DFT results

Task: estimate the PBEsol+DMFT result for CoCuPdPt in No. 99.
Answer: largest persistent d-electron local moment in the paramagnet 1.762 Bohr magnetons and largest instantaneous d-shell moment m_inst 1.953 Bohr magnetons